First-principles data

At the LDA level, Ge8SSe5Te2 [Pm] shows an electron effective mass of 0.21 m₀.
At the PBE+D3(BJ) level, ReMo3S4Se4 [No. 6] shows a computed band gap E_g of 0.0 eV.
According to CHGNet 0.3.0 (machine-learned potential), Li2TaSbO6 [R-3] (remark: without LO-TO splitting) has a highest phonon wavenumber at q = 0 (without LO–TO splitting) of 840 cm-1.
According to vdW-DF2, Hf2Zr2NbN5 [R-3m] has an average volume per atom of 12 A^3/atom.